{"compound": "clean (001)-oriented monoclinic HfO2 surface", "system": "surface Hf atom (bonded to 5 O, and to Cl of the adsorbate; 0.9 Å below the adsorbate-free surface's top heavy atom; one of 2 alike) beside reacted TiCl4 (split into Cl3Ti (on Hf and O) and Cl (on Hf)), coverage 0.95 per nm²", "method": "r2SCAN ΔSCF on r2SCAN+rVV10 geometries", "remark": "its lab check passed, but had no case like this; the surface is metastable, as it has a lower form; other products may be lower; less sure for a transition metal in a compound", "Hf 4f7/2 core-level shift with respect to the substrate line [eV]": -0.16, "Hf 4f7/2 BE shift from the substrate line (initial-state part only) [eV]": -0.28, "final-state (screening) contribution to the Hf 4f7/2 binding energy shift from the substrate line [eV]": 0.12}